crystal & case & method & remark & min. Hf-O bond distance [Å] & maximum Hf–O bond length [Å] & r(Hf_surf–N_ads) [Å] \\
\hline
bare (001) surface of monoclinic HfO$_{2}$ & surface Hf atom (bonded to 4 O, and to N of the adsorbate; 0.8 Å below the adsorbate-free surface's top heavy atom) beside intact adsorbed HfCp(NMe2)3, coverage 0.95 per nm² & r2SCAN+rVV10 & the surface is metastable, as it has a lower form; partly dissociated, with a bond stretched by over 18%; a bond of the surface opens & 1.92 & 2.25 & 2.18 \\